Computed values

crystal	space group	functional	calculated absorption edge offset above Eg [eV]	photon energy at which the direct absorption coefficient reaches 10 μm⁻¹ [eV]	direct absorption coefficient at 589 nm [per μm]	theoretical maximum power conversion efficiency of a 0.5 μm thick solar cell from direct absorption [%]
Mn1 O4 Sb1	Pbcn	r2SCAN+U shifted to the HSE06 gap	0.31	2.68	0.00	11.5
K1 Mg2 Na1 P2	P4mm	r2SCAN shifted to the HSE06 gap	0.04	3.33	0.00	17.1
KOsCl6	R-3	r2SCAN+rVV10 shifted to the HSE06 gap	0.07	2.30	0.00	17.4
Bi1 Cs1 Rb1	R3m	r2SCAN+rVV10 shifted to the HSE06 gap	0.23	1.76	26	9.6
CuAuNb2S4	P-3m1	r2SCAN shifted to the HSE06 gap	0.89	1.43	34	4.0
HfTeSe	C2/m	r2SCAN+rVV10 shifted to the HSE06 gap	0.75	1.64	61	4.6
CsBi	P21/c	r2SCAN+rVV10 shifted to the HSE06 gap	0.15	1.58	30	21.0
Ag1 Cs4 Cu1 P2	C2/m	r2SCAN+rVV10 shifted to the HSE06 gap	0.21	2.39	4.5	23.8